Simulation summary

| compound | space group | system | method | remark | result |
|---|---|---|---|---|---|
| TiNbMoPt | F-43m | - | SCAN | - | calculated band gap 0.0 eV |
| LiHSe | Cc | +0.8% [001] uniaxial strain | PET-OMat-S (machine-learned potential) | - | energy relative to the unstrained cell 0.089 meV/atom; uniaxial stress, positive in tension 0.193 GPa |
| Cd3Pd | I4/mmm | - | CHGNet 0.3.0 (machine-learned potential) | - | volume 19 Å³ per atom |
| Cu2CdGeS2Se2 | Fmm2 | -3.6% biaxial strain in the (001) plane, other dimensions held | hybrid DFT (HSE06) | - | lowest optical phonon at the zone centre (negative if imaginary) 44.83 cm⁻¹ |
| CsRbOsO2F4 | Cm | (001) plane strained biaxially by +3% | DFT (r2SCAN) | doubtful: two programs disagree under PBEsol | lattice constant c 4.767 Å; shortest distance from Cs to its first shell of neighbours 3.071 Å; longest distance from Cs to its first shell of neighbours 3.353 Å |
| Ga5AlP4Sb2 | Pmm2 | +1.5% biaxial strain in the (001) plane, other dimensions held | DFT (LDA) | - | calculated band gap 0.2 eV |
| KSeO2H | P21/m | - | DFT (r2SCAN) | - | volume 17 Å³ per atom |
| Mg3LaAl8 | P3m1 | - | r2SCAN+SOC | - | volume 20 Å³ per atom |